tetragonal MgCdS2 [P-4m2], bands: hse06, direction: fastest, kelvin: 300, field: 100, length: 50 by ensemble Monte Carlo (on r²SCAN's valleys corrected by HSE06) → mean electron velocity over the first 50 nm of travel (E = 100 kV/cm) 1.61 10⁷ cm/s, Monte Carlo electron mobility along the field 300 cm²/Vs